- Ca₂AsH in P6̄m2, No. 187, under an applied pressure of 6 GPa: LDA CBM effective mass 1.30 mₑ
- In₂NAs in Pmm2, No. 25: LDA cell volume per atom 20.7 Å3/atom
- rock-salt InP: PBEsol N(E) within ~0.2 eV of EF 0.525 states/eV per atom, Fermi-surface average of vF 7.440 10⁵ m/s, arithmetic mean of the Voigt and Reuss shear moduli 38.68 GPa, Hill-averaged Young's modulus 100.8 GPa, elastic tensor component C11 166.2 GPa, elastic tensor component C12 44.43 GPa; vs experiment: InP (F-43m): shear modulus = 34 GPa; InP (zincblende, F-43m): Young's modulus = 92 GPa (single crystal, 300 K, any direction within (111) plane, derived from measured elastic constants, ultrasound velocity)
- Cu₂Cd in P6₃/mmc, No. 194, uniaxial strain ε = +2% along [112̄0]: PBE N(E) within ~0.4 eV of EF 0.347 states/eV per atom
- Mn₂Fe₃ in Fmmm, No. 69: MACE-MPA-0 (machine-learned potential) lowest zone-centre optic mode frequency (negative when imaginary) 60.50 1/cm
- Ta₂VN₃ in P6̄, No. 174: PET-OMAD-S (machine-learned potential) bulk modulus B0 292 GPa
- RuCuAl₂ in Cmme, No. 67, uniaxial strain ε = -1.2% along [100]: vdW-DF-C09 cell volume per atom 13.2 Å3/atom
- Pb₃ZnTe₄ in R3̄m, No. 166, under an applied pressure of 6 GPa: PBEsol cell length a 4.243 angstrom, c-axis length 42.52 angstrom, theoretical density 8.996 g cm⁻³, average nearest-neighbour interatomic distance 2.988 angstrom, ⟨d⟩ from the Te site to its 6 NNs 3.028 angstrom